## CdZnK2STe2 (Cm, monoclinic)
PBEsol results
volume: 31 A^3/atom